{"compound": "amorphous multicomponent oxide with In, Ga and Zn cations in a mole ratio of 1:4:1", "system": "O atom (bonded to 1 In, 1 Ga and 2 Zn; 3.53 Å from the defect) at interstitial H (charge -1; as a hydroxyl; nearest metals Ga at 2.4 Å, Zn at 2.4 Å, Ga at 2.5 Å, Ga at 2.5 Å and In at 2.8 Å)", "method": "LAK on r2SCAN geometries", "remark": "such values missed their lab check; a learned potential made the glass; metals trap two of the electrons, and in HSE06 such forms are almost never as stable as charge +1", "C_Q(¹⁷O) [MHz]": 4.06}
{"compound": "amorphous InGaZnO4 of low density (5.24 g/cm³)", "system": "O atom (of a hydroxyl; neighbours Zn at 1.90 Å (which has 4 O), In at 2.14 Å (5 O); H at 0.972 Å; 0.97 Å from the defect) at interstitial H (charge +1; as a hydroxyl; nearest metals Zn at 2.5 Å, In at 2.7 Å, Zn at 3.0 Å, Zn at 3.1 Å and Ga at 3.4 Å)", "method": "DFT (r2SCAN)", "remark": "such values missed their lab check; a learned potential made the glass; includes a lasting rearrangement of the glass", "C_Q(¹⁷O) [MHz]": 7.23, "EFG asymmetry parameter η": 0.69}